## gaseous Hf(OSi(CH3)(OSiH3)2)(MeCp)(CH3)2
ωB97X-D3(BJ) results
dipole moment: 1.10 D

## amorphous ternary oxide containing indium and gallium in a mole ratio of 1 to 1, Ga atom (with a share of the trapped electrons; neighbours O at 1.89, 1.91, 2.06 and 2.08 Å; nearest metal In at 2.75 Å; 1.75 Å from the defect) at an O vacancy (charge 0; the missing O was bonded to 1 In and 2 Ga; nearest metals In at 1.5 Å, Ga at 1.8 Å, Ga at 2.5 Å, Ga at 3.0 Å and Ga at 3.6 Å)
HSE06 ΔSCF on r2SCAN geometries results
remark: not checked against measurements; a learned potential made the glass
core-level Ga 2p binding-energy shift (relative to its element's mean in the defect-free film): -0.35 eV

## zinc-blende ZnSe [F-43m], Vac_Se–H_i complex, charge -1, C2v symmetry, local vibrational mode: the 3rd highest of 3, a bend or wag of H across its bonds to Zn and Zn
DFT-r2SCAN results
remark: the cell may be too small
harmonic wavenumber: 581 cm-1
harmonic wavenumber (64-site cell, one k-point): 573 cm-1
harmonic wavenumber (D in place of the defect's H): 414 cm-1

## hydroxylated (-111)-oriented monoclinic HfO2 surface with 2.3 × 10¹⁴ terminal and 2.3 × 10¹⁴ bridging OH per cm², band of the C-C stretch of CH3 bonded to C (2 modes per cell) at the reacting site after the step O-H* + GaEt3 → O-GaEt2* + C2H6, 1.3 nm² cell
rev-vdW-DF2 results
remark: such values missed their lab check in r2SCAN+rVV10; the product may have lower forms
harmonic wavenumber (intensity-weighted mean): 1000 cm-1

## zinc-blende CdTe [F-43m], O on Te's site
r2SCAN+rVV10 with HSE06 band edges results
only stable charge: 0.00 e

## aqueous cleavage of the Ga-N bond of [Ga(OH)3-NH2]⁻ (a cluster model of GaN in an alkali) by F⁻, 3 further explicit waters, etchant at 1 mol/L, a path on which the metal first binds the new group
ωB97M-V/SMD//B3LYP-D4 results
remark: this method missed its lab check; continuum solvation is poor at so high a charge; the metal has fewer neighbors than in many solids, so may react far more easily than its film; the metal may hold too few waters; ωB97M-V's barriers on metals are below measured ones
Gibbs energy barrier at 25 °C (largest rise from the reactants or any minimum reached first): 39.8 kJ/mol
log10 of the Eyring rate per bond in s⁻¹ (25 °C, 1 mol/L of etchant): 5.8

## wurtzite-phase Al0.67Sc0.33N in which 2.08% of the anions are replaced by carbon and 2.08% by oxygen, stress-free, one quasi-random Al32Sc16CN46O cell, uniform polarization reversal through the layered hexagonal structure
r2SCAN+rVV10 results
remark: this method missed its lab check; real films switch at far lower fields
intrinsic coercive field from the path's steepest slope (forward): 12.5 MV/cm
intrinsic coercive field from the path's steepest slope (backward): 11.0 MV/cm

## zircon (ZrSiO4), Pd_i migration, path: the lowest for long-range travel along one line, charge 0
DFT-HSE06 results
remark: a rival form or path lies close; not checked against measurements
migration volume (positive if pressure raises the barrier): -0.3 Å³
slope of the migration barrier with tensile biaxial strain in the (001) plane: 3 meV/%
slope of the migration barrier with tensile strain under uniaxial stress along [100]: 2 meV/%

## H at an interstitial site in amorphous In-Al-Zn oxide (In:Al:Zn = 3:1:2 at. ratio)
DD-PBE0 results
remark: a learned potential made the glass; not checked against measurements; some of its traps are shallow in r2SCAN, and may ionise in a larger cell
standard deviation over sites of the transition level (+1/-1): 0.22 eV
standard deviation over sites of the transition level (+1/-1, after any downhill hop at each charge): 0.19 eV

## cyclo[C(CH2CH3)(SiI2)CHCHCHCH]* on Co/Si-terminated CoSi2(110)
rev-vdW-DF2 results
remark: this method missed its lab check; some starts fell apart, so it may be short-lived
formation energy (against CH4(g), SiH4(g), HI(g) and H2(g)): 3.34 eV

## bare Al(111), ordered monolayer of the phosphonic acid C18H39O3P (R-PO(OH)2 → RPO3* + H2, R = octadecyl), 3.63 molecules per nm², 1 per cell
r2SCAN+rVV10 on rev-vdW-DF2 geometries results
remark: this kind of calculation missed its lab check; such changes were mostly too negative; a thicker slab binds a little more weakly
change in work function on coating: -1.23 eV

## one Mn adatom at the A step of Pd(111), the step with a square microfacet
transition-state theory on r2SCAN+rVV10 with PBEsol's prefactor results
remark: this method missed its lab check on barriers; the slab's magnetism may be an artefact; only a scale, as the barrier is under 3 kT
rate per path of hopping on the terrace (250 °C): 2.4e+11 s⁻¹
rate per path of hopping on the terrace (400 °C): 4e+11 s⁻¹